Calculated properties

According to r²SCAN, Mn-for-Ni substitution at the (111) twin boundary of MnP-structure NiSi (0.88 solutes per nm² of boundary) (remark: not checked against measurements; the functionals disagree on the sign) has a segregation energy from the same sort of site in bulk NiSi (negative if bound) at the most stable site of -0.33 eV.
According to rev-vdW-DF2, the reaction HI* → H* + I* on Rh(111) precovered with 2.5 Me-amd per nm² (1.57 nm² cell, Me-amd: N,N'-dimethylacetamidinate) (remark: this method missed its lab check on clean surfaces' barriers; any barrier to entering the layer is left out; the saddle is mainly another motion than the bond's breaking) has a TS energy vs. gas-phase reactant of -0.74 eV.
At the harmonic transition-state theory on r²SCAN+rVV10//rev-vdW-DF2 level, the reaction Ru(CH2CHCHCH2)(PhEt)* → Ru(CH2CHCHCH)(PhEt)* + H* on Ru(0001) precovered with 7.5 O per nm² (1.59 nm² cell, PhEt: ethylbenzene) (remark: the same calculation in rev-vdW-DF2 missed its lab check on clean surfaces' barriers; the barrier may be far too high, as the path may not begin at the reactant's lowest pose; may be too fast, as any rise to the separated fragments isn't counted) shows a log10(sr) at 300 °C, with sr the reactive sticking coefficient without blocking by the layer of 0.0.
At the HSE06 on r²SCAN geometries level, N_S at the perfect screw dislocation in cubic ZnS (F-43m) (Burgers vector 1/2⟨110⟩, line along ⟨110⟩, core structure: shuffle set, in the middle of a six-membered ring, one defect per 15.2 Å of line) (remark: the same calculation in r2SCAN missed its lab check in Si) shows a binding energy to the dislocation (positive = attractive) at a Fermi level 0.13 eV above the VBM of 1.47 eV and a binding energy to the dislocation (positive = attractive) at a Fermi level 3.19 eV above the VBM of 0.15 eV.
At the rev-vdW-DF2//r²SCAN+rVV10 level, the ligand transfer F* + TiCl4 → Cl* + TiFCl3, which hands Cl to a top Zr atom (originally bonded to 5 F and 3 O; already with 2 Cl in place of as many F) on fluorinated monoclinic ZrO₂(-111) surface at a F coverage of 18.0 nm⁻² (in-plane supercell area: 1.33 nm2) (remark: r2SCAN+rVV10 missed its lab check on barriers; a lower path may exist; other bonds change too; the products lie above the transition state; the saddle covers only part of the step; the starting surface has a lower form; the surface is metastable, as it has a lower form) shows a transition-state energy relative to the separated reactants of -0.07 eV.
At the G0W0@ωB97X-D3(BJ)//ωB97X-D3(BJ) level, gaseous LiBr (name: lithium bromide) shows an EB of occupied level 1 (numbered from the HOMO, degenerate levels grouped) of 9.2 eV.
According to binary-encounter-Bethe (BEB) theory on Hartree-Fock orbitals with an ωB97M-V threshold, gaseous Sb2 (name: diantimony) (remark: this method missed its lab check) has a maximum total electron-impact ionization cross section of 11.4 Å².
According to r²SCAN, boron trapped by the carbon vacancy in hexagonal Ta₂AlC (P6₃/mmc) (boron with 6 Ta in its first coordination shell) has a net Bader charge of boron of -1.62 e and a Bader atomic volume of boron of 10.8 Å^3.